## thermal ALD of Ru on Ru(0001) from Ru(cymene)(chd), then CH3CH2I, then H2, doses: 10 Pa for 2 s then 100 Pa for 10 s then 100 Pa for 10 s, with 5 s purges, chd: 1,3-cyclohexadiene, cymene: p-cymene
a mean-field microkinetic model on rev-vdW-DF2 (worse than guessing on published processes) results
remark: this model missed its lab check; the model has no sink for the precursor's carbon, so any that stays limits growth; no growth of Ru; that may be false, as this functional puts deposition too far uphill
net Ru GPC at 200 °C: 0.00 atoms/nm²